Task: estimate the HSE06-D3(BJ)//r²SCAN+rVV10 result for the reaction Ge-H* + SiMe3(NMe2) → Ge-NMe2* + SiHMe3 (ligand's swap with surface hydrogen) on Ge(100) (2×1) surface with two H per dimer, one on each dimer atom (surface cell area 1.28 nm²) (remark: not checked against measurements).
Answer: adsorption energy prior to reaction, negative for binding -0.56 eV, reaction energy ΔE, separated reactants → separated products 0.31 eV, ΔE<sub>rxn</sub> from the separated reactants to the adsorbed products, prior to desorption -0.07 eV and desorption energy of the volatile product 0.38 eV

Task: estimate the ωB97M-V//r²SCAN+rVV10 result for the reaction Zr* + 4 F* + 2 CH4(g) → Zr vacancy + ZrF2(CH3)2(g) + 2 HF(g) at a top Zr atom (originally bonded to 6 F) on amorphous ZrF4 (1.39 nm² cell) (remark: r2SCAN+rVV10 missed its lab check on which materials etch; one site of one small amorphous model).
Answer: net reaction energy per atom removed 7.74 eV

Task: estimate the PW6B95-D3(BJ)//ωB97X-D3(BJ) result for the gas-phase silylation Pt(CH3)2(CO)2 + SiH4 → Pt(SiH3)(CH3)(CO)2 + CH4 (remark: not checked against measurements).
Answer: singlet TS enthalpy at 298 K with respect to the isolated reactants (step 1 of 2) 95.8 kJ/mol

Q: What does HSE06 on r²SCAN geometries give for an O atom (bonded to 2 In and 2 Ga; 3.85 Å from the defect) at an O vacancy (charge +2; the missing O was bonded to 4 In; nearest metals In at 2.3 Å, In at 2.3 Å, In at 2.5 Å, In at 2.6 Å and Ga at 3.7 Å) in amorphous In-Ga-Zn oxide (In:Ga:Zn = 4:1:1) (remark: such values missed their lab check; a learned potential made the glass; the sign means little, as η is near 1)?
A: The ¹⁷O NMR quadrupolar coupling parameter C_Q is -2.64 MHz.

Task: estimate the r²SCAN result for an interfacial Si vacancy (V_Si) at SiO<sub>2</sub>/Si(001), model 3 (3.3 Å on the Si side of interface 2, site bonded to 4 Si atoms) (remark: one site in one model; one charge is only metastable; the defect moves or rebonds away from this site; a nearby site is lower; a lower state of another sort isn't counted; includes a wider rearrangement of the stack; the same calculation in HSE06 missed its lab check).
Answer: ε(+1/0) − E<sub>VBM</sub>, Si -0.11 eV

Task: estimate the r²SCAN-D4 on a saddle from the learned potential OrbMol-v2 result for the silyl-transfer reaction Ir(CH<sub>2</sub>CHCH<sub>2</sub>)(CO)<sub>3</sub> + SiH<sub>4</sub> → Ir(SiH<sub>3</sub>)(CO)<sub>3</sub> + CH<sub>3</sub>CHCH<sub>2</sub> in the gas phase (remark: not checked against measurements; DFT didn't confirm this saddle).
Answer: saddle-point electronic energy relative to the reactant asymptote on the singlet PES (step 1 of 2) 41.4 kJ/mol

Q: What does transition-state theory on r²SCAN+rVV10 give for the reaction Si-O + HF → Si-F + H-O of one molecule with one Si-O bond in organosilicate glass (SiCOH) with CH3/Si = 1 (Si<sub>22</sub>C<sub>22</sub>O<sub>33</sub>H<sub>66</sub> model) (attack on Si bonded to 3 O and 1 C, cleaving one typical 1.63 Å bond to O that bridges 2 Si at 133°) (remark: not checked against measurements; the glass is a bond-switching model; may be several orders of magnitude too high; no tunnelling or back reaction)?
A: The log10 of the rate constant in s⁻¹ from the pre-reaction complex at 25 °C is -6.6 and the log10 of the rate in s⁻¹, normalized per bond, at the equilibrium gas loading for 1 bar and 25 °C is -9.3.

Task: estimate the GGA-PBEsol result for the Σ41 (910)[001] symmetric tilt grain boundary in fcc Cu (remark: not checked against measurements; may depend on the cell's size).
Answer: work of separation, W<sub>sep</sub> 3.06 J/m²

Q: What does ωB97M(2)//PBE0-D3(BJ) give for the gas-phase reaction SiHMe(OEt)2 + H2O → SiH(OH)(OEt)2 + CH4 (remark: not checked against measurements; the barrier from the reactants' complex may be much higher)?
A: The single-step enthalpy barrier at 298 K from separated reactants is 169.6 kJ/mol.

Q: What does r²SCAN+rVV10 give for a free-standing (100) film of 6 cation layers cut from rutile (P42/mnm) TiO2 (2×2 cell, with 1 NH3 taken up on each face per 54 Å² cell) (remark: not checked against measurements)?
A: The mean surface M–(μ_1-NH<sub>3</sub>) distance is 2.21 Å, the average Bader charge of surface NH<sub>3</sub> bonded to 1 cation is 0.10 e, the ⟨d<sub>M</sub>–O⟩ for surface μ_2-O is 1.85 Å, the mean net Bader charge of surface O coordinated to 2 metal atoms is -1.10 e, the ⟨d<sub>M</sub>–O⟩ for surface μ_3-O is 1.98 Å and the mean net Bader charge of surface O coordinated to 3 metal atoms is -1.20 e.

Q: What does scalar-relativistic LDA give for an isolated pair of neutral V and Se atoms (lowest electronic state found, head-on collision, by centre-of-mass energy) (remark: not checked against measurements)?
A: The r<sub>min</sub> at 1 eV is 1.626 Å, the r<sub>min</sub> at 3 eV is 1.574 Å, the r<sub>min</sub> at 10 eV is 1.451 Å, the r<sub>min</sub> at 30 eV is 1.266 Å, the r<sub>min</sub> at 100 eV is 1.014 Å and the r<sub>min</sub> at 300 eV is 0.780 Å.

Q: What does HSE06 give for a Cr<sub>Si</sub> center in quartz (SiO<sub>2</sub>) in P3<sub>2</sub>21 (charge -1, spin 3/2, about C2 symmetry, nucleus: Si with 4 O at 1.57 to 1.63 Å, 3.2 Å from the atom with the most spin, mean of 2 alike) (remark: the isotropic part lacks core polarization)?
A: The weakest principal silicon-29 hyperfine coupling is -7.60 MHz, the ²⁹Si principal hyperfine coupling constant (intermediate in magnitude) is -8.14 MHz and the largest-magnitude principal value of the ²⁹Si hyperfine tensor is -10.1 MHz.

Q: What does r²SCAN give for an In atom (bonded to 6 O; 3.83 Å from the defect) at an O vacancy holding one H (charge +1; as H on metal; the missing O was bonded to 1 In, 1 Ga and 2 Zn; nearest metals Ga at 2.0 Å, Zn at 2.2 Å, Zn at 2.4 Å, In at 3.0 Å and Ga at 3.1 Å) in InGaZnO<sub>4</sub> in the amorphous state (remark: such values missed their lab check, which had only other elements; a learned potential made the glass)?
A: The nuclear quadrupole interaction constant C_Q(¹¹⁵In) is 163 MHz and the EFG tensor asymmetry is 0.86.

Q: What does one-shot HSE06 on r²SCAN+rVV10 orbitals and geometries give for an unsupported (101) nanosheet comprising 6 cationic layers of t-HfO<sub>2</sub> (P42/nmc) (indexed on a 3.6 × 3.6 × 5.2 Å cell, bare, doped with 1 Al for Hf and 1 F for O per 45 Å² cell, dopants in the middle layers) (remark: not checked against measurements; the doped film is only metastable)?
A: The solution energy (taking up corundum and HF and giving off monoclinic HfO2 and H2O) is 0.201 eV per Al.

Q: What does r²SCAN+rVV10 give for a shorted thin-film capacitor of wurtzite-structured GaN(0001) with N-terminated TiN(111) as top and bottom electrodes (NaCl-type TiN strained onto a film of 8 cation planes, sharp-interface monodomain model, first plane at the tail of the polarization vector) (remark: not checked against measurements; the electrode is strained by up to 6.6%; an electrode reconstructed)?
A: The average cation charge from Bader analysis in cation layer 7 is 1.62 e and the average cation charge from Bader analysis in cation layer 8 is 1.63 e.

Q: What does HSE06 ΔSCF on r²SCAN+rVV10 geometries give for a surface O atom (bonded to 3 Al; accepting an H bond from O; 2.9 Å below the adsorbate-free surface's top heavy atom) beside intact adsorbed AlMe3 on amorphous Al2O3 with 7.2 OH per nm² (coverage 0.90 per nm²) (remark: its lab check passed, but had no case like this; one small patch, and a learned potential made the glass; the surface is metastable, as it has a lower form; at best metastable, as a reacted form is lower; a bond of the surface opens)?
A: The O 1s binding energy (referenced to the vacuum level of the adsorbate-free surface, calibrated to one measured line) is 535.94 eV and the O 1s CLS relative to the substrate component is -0.05 eV.